Computed values

formula  case  functional  remark  result
PF5 on clean Cu(111)  coverage 1.14 per nm², intact  r²SCAN+rVV10  -  adsorbate net charge from Bader analysis -0.06 e; work function change upon adsorption -0.16 eV
HF adsorbed on chlorinated α-Al2O3(0001), with 5.1 terminal Cl and 5.1 bridging OH per nm²  coverage 0.73 per nm², intact  r²SCAN+rVV10  -  adsorbate net charge from Bader analysis -0.04 e; VL shift upon adsorption -0.15 eV
ZrCl4 adsorbed on bare Co(0001)  coverage 1.19 per nm², intact  r²SCAN+rVV10  -  adsorbate net charge from Bader analysis -0.64 e; work function change upon adsorption -0.36 eV; magnitude of the net Hirshfeld spin moment on the adsorbate 0.35 μB
cyclo[C(CH3)(SiCl2)CHCHCHCH] adsorbed on Si-terminated ZrSi2(021) (axes c < a < b)  -  rev-vdW-DF2  -  q_ads (Bader) -1.23 e; ΔWF on adsorption, 0.92 nm² per adsorbate -0.66 eV; highest-frequency harmonic mode of the adsorbate 3127 1/cm
clean p(2×2) Si(100) with tilted (buckled) surface dimers and adsorbed CF4  coverage 0.85 per nm², intact  r²SCAN+rVV10  -  adsorbate net charge from Bader analysis -0.04 e; VL shift upon adsorption -0.06 eV
RuO2(ads) on Si-precovered Ru(0001) with an Si areal density of 15.7 × 10^14 cm⁻²  1.02 nm² cell  rev-vdW-DF2  the layer is metastable  q_ads (Bader) -2.97 e; adsorption-induced work function change -0.01 eV; highest-frequency harmonic mode of the adsorbate 716 1/cm
C2(ads) on O-precovered Rh(111) with an O areal density of 7.9 × 10^14 cm⁻²  1.01 nm² cell  rev-vdW-DF2  the layer rearranges into a higher form than its reference, and a lower one may exist; the search may have missed a lower arrangement of the layer  q_ads (Bader) -0.59 e; adsorption-induced work function change -0.03 eV; highest-frequency harmonic mode of the adsorbate 1320 1/cm
hexane adsorbed on α-cristobalite SiO2(101) with 4.9 single silanols per nm²  coverage 0.61 per nm², intact  r²SCAN+rVV10  -  adsorbate net charge from Bader analysis 0.01 e; VL shift upon adsorption -0.09 eV
SiH3Cl on the 0.25 ML fcc-O (2×2) precovered Ir(111) surface  coverage 0.98 per nm², intact  r²SCAN+rVV10  at best metastable, as a reacted form is lower in r2SCAN+rVV10  adsorbate net charge from Bader analysis 0.12 e; work function change upon adsorption -0.80 eV
BOC(CH3)(CHC(CH3)(O))* on Mo(321)  -  rev-vdW-DF2  some starts fell apart, so it may be short-lived  q_ads (Bader) -1.51 e; ΔWF on adsorption, 1.11 nm² per adsorbate -0.40 eV; highest-frequency harmonic mode of the adsorbate 3038 1/cm
Ti(NH)I2 adsorbed on the N/Ti-terminated TiN(100) surface  -  rev-vdW-DF2  -  q_ads (Bader) -0.45 e; ΔWF on adsorption, 1.07 nm² per adsorbate 0.75 eV; highest-frequency harmonic mode of the adsorbate 3415 1/cm
CH2NCH2 surface species on a NiSi2(111) slab with silicon termination  -  rev-vdW-DF2  -  q_ads (Bader) -1.67 e; ΔWF on adsorption, 1.15 nm² per adsorbate -0.50 eV; highest-frequency harmonic mode of the adsorbate 2996 1/cm